| Crystal | Symmetry | Functional | Remark | E_f [eV/atom] |
|---|---|---|---|---|
| rhombohedral Al4HgSb4S | R3m | WC | - | -0.26 |
| tetragonal HgCuAgSiTe4 | I-4 | DFT-HSE06 | - | -0.22 |
| tetragonal MgLi4P2 (magnesium lithium phosphide) | P4_2/mnm | r²SCAN+D3(BJ) | - | -0.75 |
| cubic ZrTaZn4 intermetallic | F-43m | DFT-HSE06 | - | -0.15 |
| tetragonal CsNaHgTe2 (cesium sodium mercury telluride) | I-4m2 | WC | - | -0.73 |
| tetragonal SnCdCuAgSe4 | I-4 | PET-OMat-S (machine-learned potential) | - | -0.35 |
| trigonal Sc3HfGa2C2 (scandium hafnium gallium carbide) | P3m1 | mBEEF | - | -0.67 |
| monoclinic BiRhBr6 (bismuth rhodium bromide) | C2 | rVV10 | - | -0.84 |
| Ag2HgGeS2Te2 | C2 | MACE-MPA-0 (machine-learned potential) | - | -0.17 |
| monoclinic HgAgPTe4 | Pc | DFT-r2SCAN | - | -0.02 |
| monoclinic RbNa2Sc3S6 (rubidium sodium scandium sulfide) | Cm | LAK | doubtful: it includes the strain energy of another functional's geometry | -1.97 |
| cubic PtPd6Au intermetallic | Fm-3m | WC | - | -0.03 |
| trigonal Hg7PbSSe7 | P3m1 | r²SCAN+SOC | - | -0.27 |
| orthorhombic Ru3CdAl4 intermetallic | Pmmm | r²SCAN+SOC | - | -0.52 |
| cubic inverse perovskite SnBa3N | - | DFT-PBEsol | - | -0.60 |
| tetragonal NbCu2Pt intermetallic | P4/mmm | DFT-PBEsol | - | 0.00 |